Simulation summary

Calculations on monoclinic GeSiN2O (Cm, #8) (+1.5% biaxial strain in the (001) plane) with PET-OMat-S (machine-learned potential) yield an elastic strain energy of 4.599 meV per atom and a mean in-plane stress (negative in compression) of 4.099 GPa.